First-principles data

When Al2GaInB2P6 (No. 1) is calculated with PBEsol, the ΔH<sub>f</sub> is -0.27 eV atom⁻¹.

When a substitutional titanium impurity at the tin site in Co2Si-type Pd<sub>2</sub>Sn (sublattice concentration 1/8) is calculated with HSE06, the density of states within about 0.4 eV of the Fermi energy is 0.310 states/eV per atom.